Calculations on MoVS3Se in Cm with HSE06+D3(BJ) yield a calculated band-gap energy of 0.0 eV. Calculations on Ta substituting for Cu in chalcopyrite CuBSe2 in I-42d (1 in 8) with DD-r2SCANH yield a calculated width of the largest electronic gap close to EF of 0.926 eV and a calculated occupied-unoccupied gap of 0.763 eV.